Calculated properties

[r2SCAN+rVV10] freestanding (101)-oriented tetragonal Hf0.5Zr0.5O2 (P42/nmc) thin film with a thickness of 5 cation layers, indexed on a 3.6 × 3.6 × 5.2 Å cell, Hf and Zr in alternate planes, with 4 H2O taken up on each face per 45 Å² cell (remark: not checked against measurements; it may have no barrier to the lower form; only metastable): surface stress along the cell's 7.16 Å edge (positive if tensile) = -1.51 N/m, surface stress perpendicular to the cell's 7.16 Å edge (positive if tensile) = 1.04 N/m, magnitude of the shear surface stress along the cell's 7.16 Å edge = 0.00 N/m